DFT results

r2SCAN gives La2NiGa2 [C2/m] a C44 of 13.7 GPa, a C55 of 35.7 GPa, a C66 of 9.0 GPa, a C15 of -2.0 GPa, a C25 of -2.1 GPa and a C35 of -10.3 GPa. r²SCAN shifted to the HSE06 gap gives orthorhombic Hf2La3N3O4 [Imm2] a refractive index in the long-wavelength limit of 2.39, a high-frequency dielectric constant of 5.70, a RI at 589 nm of 2.50, a double refraction at long wavelengths of 0.133, a double refraction for 589 nm light of 0.172 and an Abbe's number of 15. r2SCAN predicts that tetragonal Pt2RhSn [P4/mmm] has an occupation n_5d per Pt atom of 9.0, a mean energy of the filled platinum 5d states measured from the Fermi level of -3.50 eV, an occupation n_4d per Rh atom of 8.4, a mean energy of the filled rhodium 4d states measured from the Fermi level of -2.33 eV, an occupation n_5s per Sn atom of 1.4 and a mean energy of the filled tin 5s states measured from the Fermi level of -7.88 eV. r2SCAN predicts that orthorhombic Al4CuRhSc2 [Amm2] has a V/N of 16.6 Å^3/atom. r2SCAN predicts that monoclinic Mg3P4Ru5 [Pm] has an enthalpy of formation of -0.64 eV atom⁻¹. r2SCAN gives hexagonal CoMoP2 [P63/mmc] a width of the hyperbolic region of 0.00 eV and an average interband ε₂ between 800 and 2500 nm of 17. r²SCAN+rVV10 predicts that hexagonal AlLa3Se7V [P63] has an occupation n_5d per La atom of 1.8, an occupation n_4f per La atom of 0.2, an occupied La 4f band center relative to the valence band maximum of -2.07 eV, an occupation n_3p per Al atom of 1.6, an occupation n_3d per V atom of 3.8 and an occupied V 3d band center relative to the valence band maximum of -1.10 eV. r²SCAN+U predicts that monoclinic BaF2FeO4P [P21/c] has a me* (DOS) of 28 mₑ, an effective conduction band density of states (300 K) of 3.6e+21 cm^-3, a ΔE to next CB (same spin) of 0.00 eV, a hole effective mass mp* of 6.3 mₑ, a mdh* of 4.7 mₑ and a hole effective density of states (Nv) at 300 K of 2.6e+20 cm^-3. r2SCAN predicts that rhombohedral NiPdPt2 [R3m] has a saturation magnetisation μ_0M_s of 0.39 T and a degree of spin polarisation at the Fermi energy of -20 %. HSE06 gives tetragonal CaGeRh2Si [I4mm] a theoretical energy band gap of 0.00 eV. r2SCAN predicts that orthorhombic Ag2BaEu [Pmn21] has a V/N of 32.4 Å^3/atom. r2SCAN gives HfNbB2 [Amm2] a C44 of 200 GPa, a C55 of 197 GPa and a C66 of 235 GPa. r²SCAN+rVV10 predicts that orthorhombic Fr2S3Ti [Cmcm] has an energy separation between the two highest valence bands of 0.00 eV. r²SCAN+U+rVV10 predicts that KBiMnCl6 [P-31c] has a me* (DOS) of 1.2 mₑ, an effective conduction band density of states (300 K) of 3.1e+19 cm^-3, a ΔE to next CB (same spin) of 0.00 eV, a separation between the spin-up and spin-down conduction band minima of 0.07 eV, a hole effective mass mp* of 22 mₑ and a mdh* of 11 mₑ. r²SCAN+U predicts that tetragonal InMoO6Sn [P42nm] has a modulus of rigidity (G) of 94.1 GPa, a Young's modulus E of 246 GPa, a Poisson's ratio of 0.31, a calculated density of 6.52 g/cm³, a bulk modulus B of 210 GPa and an A^U of 1.3. r2SCAN predicts that orthorhombic MoNa2O8PY [Ibca] has an occupation n_2p per O atom of 4.9 and an occupied O 2p band center relative to the valence band maximum of -1.84 eV. r2SCAN gives Mg3ZnGa4 [C2/m] an electric field gradient (EFG) Vzz at zinc nuclei of -2.30 ×10²¹ V/m², an asymmetry parameter η of the Zn EFG tensor of 0.30, a magnitude of e²qQ/h at the Zn site of 6.80 MHz and a highest pure quadrupole resonance frequency of zinc of 2.00 MHz. r2SCAN predicts that orthorhombic O3Sr2Zn [Pnma] has a b-axis electron effective mass of 0.32 mₑ, an electron effective mass along a of 0.37 mₑ and an effective electron mass in the c direction of 0.38 mₑ. r2SCAN gives orthorhombic AgCuO4V [Pnma] a magnetization M of 0.00 μB per atom. r2SCAN predicts that tetragonal CaGa8Mn4 [I4/mmm] has a magnitude of e²qQ/h at the Mn site of 38.7 MHz and a highest pure quadrupole resonance frequency of manganese of 11.3 MHz. r²SCAN+U+rVV10 gives monoclinic Cl6CrCuK [C2] an effective mass of holes in the a direction of 18 mₑ. r²SCAN+rVV10 shifted to the HSE06 gap predicts that Rb2BeTiSe4 [Fddd] has a theoretical offset of the absorption onset above the band gap of 0.23 eV, an absorption threshold for vertical transitions at α = 10 μm⁻¹ of 3.37 eV, an α_dir(589 nm) of 0.00 per μm and a maximum theoretical PV efficiency for a 0.5-micrometer-thick absorber (direct absorption only) of 7.3 %. r2SCAN gives tetragonal As2Cu4La [P42/mnm] a C11 of 128 GPa, a C12 of 111 GPa, a C13 of 70.7 GPa, a C33 of 179 GPa, a C44 of 34.2 GPa and a C66 of 55.8 GPa. r2SCAN predicts that cubic H16Mg7Ti [Fm-3m] has a largest on-site spin moment (sphere-integrated) of 0.82 Bohr magnetons.